an extra Ir atom in amorphous Na2Si2O5, charge 0, mean over cells | DD-PBE0 on r2SCAN geometries (remark: not checked against measurements; a learned potential made the glass) | activation barrier for moving 10 Å from the ground-state site 2.57 eV
amorphous In-Ga-Zn oxide (In:Ga:Zn = 1:3:6), Ga atom (bonded to 5 O at 1.85 to 2.04 Å), defect-free, quenched sample 8 | HSE06 on r2SCAN geometries (remark: such values missed their lab check; a learned potential made the glass) | nuclear quadrupole coupling constant C_Q of ⁷¹Ga -19.5 MHz